a-SiKNaPOx (Si:K:Na:P = 50:25:15:10); r2SCAN with HSE06's shift (remark: a learned potential made the glass); calculated Tauc gap: 6.00 eV; refractive index at 633 nm: 1.480
a-ZrTiBiOx (Zr:Ti:Bi = 50:40:10); r2SCAN+rVV10 (remark: a learned potential made the glass); density: 5.320 g/cm³; Young's modulus: 124 GPa; mean coordination of the cations: 6.14; mean bond length: 2.086 Å; formation energy: -3.34 eV/atom
a-GeTeSe (atomic ratio Ge:Te:Se = 40:50:10); DFT (r2SCAN) (remark: a learned potential made the glass); static dielectric constant: 27.1
a-SiBOx (Si:B = 86:14); r2SCAN+rVV10 (remark: a learned potential made the glass); density: 2.174 g/cm³; Young's modulus: 59.0 GPa; mean coordination of the cations: 3.86; mean bond length: 1.594 Å; formation energy: -2.92 eV/atom
a-Si0.462C0.327N0.212:H (48 at.% H, 2.296 g/cm3); r2SCAN with HSE06's shift (remark: a learned potential made the glass; this method failed a lab check: refractive index); refractive index at 633 nm: 2.144
a-Si–As–Te (15 at.% Si, 21 at.% As and 64 at.% Te); r2SCAN with HSE06's shift (remark: a learned potential made the glass; this method failed a lab check: Tauc gap, between like materials); calculated Tauc gap: 0.952 eV
amorphous hafnium titanium oxide (Ti/(Hf+Ti) = 0.43); r2SCAN+rVV10 (remark: a learned potential made the glass); density: 7.205 g/cm³; Young's modulus: 130 GPa; mean coordination of the cations: 6.08; mean bond length: 2.042 Å; formation energy: -3.54 eV/atom
amorphous Zn51Ge30Si19 oxide; r2SCAN+rVV10 (remark: a learned potential made the glass); density: 4.409 g/cm³; Young's modulus: 75.3 GPa; mean coordination of the cations: 4.22; mean bond length: 1.862 Å; formation energy: -1.96 eV/atom
a-Si-Y-O-N (cation ratio Si:Y = 65:35, N/(N+O) = 0.3); r2SCAN with HSE06's shift (remark: a learned potential made the glass); calculated Tauc gap: 4.72 eV; refractive index at 633 nm: 1.854
amorphous Zr50Bi40Nb10 oxide; r2SCAN+rVV10 (remark: a learned potential made the glass); density: 6.794 g/cm³; Young's modulus: 87.7 GPa; mean coordination of the cations: 5.92; mean bond length: 2.175 Å; formation energy: -2.74 eV/atom
a-Si-O-N (N/(N+O) = 0.16); r2SCAN+rVV10 (remark: a learned potential made the glass); density: 2.403 g/cm³; Young's modulus: 95.2 GPa; mean coordination of the cations: 3.99; mean bond length: 1.646 Å; formation energy: -2.59 eV/atom
a-Ge–Sb–Te–Se (16 at.% Ge, 9 at.% Sb, 25 at.% Te and 50 at.% Se); r2SCAN with HSE06's shift (remark: a learned potential made the glass); refractive index at 1550 nm: 2.982
a-Sb–Se–S (49 at.% Sb, 24 at.% Se and 27 at.% S); r2SCAN+rVV10 (remark: a learned potential made the glass); density: 4.898 g/cm³; Young's modulus: 20.8 GPa; mean coordination: 2.58; mean bond length: 2.629 Å; formation energy: -0.139 eV/atom
amorphous lanthanum scandium oxide (Sc/(La+Sc) = 0.5); DFT (r2SCAN) (remark: a learned potential made the glass); static dielectric constant: 23.7
a-Ge–Te–Se–S (40 at.% Ge, 10 at.% Te, 5 at.% Se and 45 at.% S); DFT (r2SCAN) (remark: a learned potential made the glass); static dielectric constant: 12.3
a-Ga–Ge–As–S (15 at.% Ga, 20 at.% Ge, 25 at.% As and 40 at.% S); a learned potential; density: 3.824 g/cm³; number density: 40.73 atoms/nm³; mean coordination: 3.06